DFT results

Within DFT-HSE06, Au on the Cu site (next to 10 Co and 2 Cu) in Co$_3$Cu$_2$ (Cm) (1 out of 12) (remark: doubtful: it includes the strain energy of another functional's geometry) is found to have a substitution energy E$_{sub}$ of -0.48 eV. Li on the Co site in Ta$_2$Co (I4/mcm) (1 out of 8) was studied in DFT-PBEsol, where its substitution energy E$_{sub}$ equals 2.59 eV. Al on the Zn site in ZnSb$_2$ (P4$_3$2$_1$2) (1 out of 8) was studied in DFT-HSE06 (remark: doubtful: it includes the strain energy of another functional's geometry), where its substitution energy E$_{sub}$ equals 0.67 eV. W substituting for Zr (next to 12 Cr and 4 Zr) in Zr3Cr8Al (P3m1) (1 in 9) was studied in r²SCAN+SOC, where its substitution energy E$_{sub}$ equals 0.17 eV. Within PET-MAD-S 1.6 (machine-learned potential), Mg on the Ca site in SrCa$_2$Pt$_9$ (C2/m) (1 out of 6) is found to have a substitution energy E$_{sub}$ of 1.26 eV. Within optB88-vdW, Cd on the In site in Ni$_3$InN (Pm-3m) (1 out of 8) (remark: doubtful: it includes the strain energy of another functional's geometry) is found to have a substitution energy E$_{sub}$ of -0.07 eV. Pb on the Au site in ScAuSnS$_2$Se (Cmcm) (1 out of 6) was studied in r²SCAN+rVV10 (remark: doubtful), where its substitution energy E$_{sub}$ equals 0.40 eV. F on the O site (next to 1 Hf and 2 Ti) in HfTi$_2$GeO$_8$ (Immm) (1 out of 32) was studied in DFT-PBEsol, where its substitution energy E$_{sub}$ equals -0.40 eV. Within DFT-r2SCAN, Nb on the Cd site in CdIn$_2$O$_4$ (I4$_1$/amd) (1 out of 4) is found to have a substitution energy E$_{sub}$ of -0.01 eV. C on the N site (site 8 of 8) in Hf$_2$Zr$_5$TaN$_8$ (P1) (1 out of 16) was studied in DFT-r2SCAN, where its substitution energy E$_{sub}$ equals 1.93 eV. Bi on the Sb site in Ni$_6$SiSb (P4/mmm) (1 out of 4) was studied in DFT-r2SCAN, where its substitution energy E$_{sub}$ equals 1.39 eV. Pt on the vanadium site in K2NiF4-type Sr$_2$VO$_4$ (1 out of 5) was studied in WC (remark: doubtful: it includes the strain energy of another functional's geometry), where its substitution energy E$_{sub}$ equals 6.55 eV. Within PET-OMat-S (machine-learned potential), In on the Pb site (site 1 of 2) in Pb$_3$S$_2$Te (C2/c) (1 out of 18) is found to have a substitution energy E$_{sub}$ of 0.39 eV. Pb on the Ga site in ordered Mg$_7$In$_{0.5}$Ga$_{0.5}$ (P4/mmm) (1 out of 4) was studied in DFT-HSE06, where its substitution energy E$_{sub}$ equals -0.07 eV. Within BEEF-vdW, In substituting for Ga (4-fold site) in BaAu2Ga2 (P4/nmm) (1 in 16) (remark: doubtful) is found to have a substitution energy E$_{sub}$ of 0.10 eV. Within DFT-r2SCAN, Ta on the Zn site in kesterite Cu$_2$ZnSnS$_4$ (1 out of 5) is found to have a substitution energy E$_{sub}$ of 1.72 eV.